Simulation summary

[r2SCAN molecular dynamics] initially bare Mo(100), then modified (added S: 5.1 per nm²), recoil ejection of S from the surface, kick along the outward normal to the S atom, which has 5 S-Mo bonds to the surface and is outermost, 0.79 nm² cell at 0 K (remark: this method missed its lab check on differences between elements' cohesive energies): threshold energy for recoil ejection = 7.23 eV, threshold recoil energy normalized to the frozen-atom removal energy = 1.05